Simulation summary

HSE run on wurtzite AlN (P63mc), Hf on Al's site, charge -1, spin 1, about Cs symmetry, nucleus: Al with 4 N at 1.84 to 1.91 Å, 5.25 Å from the atom with the most spin (remark: the ground state is unsure; the isotropic part lacks core polarization) finished: principal ²⁷Al hyperfine coupling of smallest magnitude = 31.0 MHz, intermediate-magnitude principal value of the ²⁷Al hyperfine tensor = 31.4 MHz, principal ²⁷Al hyperfine coupling of largest magnitude = 35.6 MHz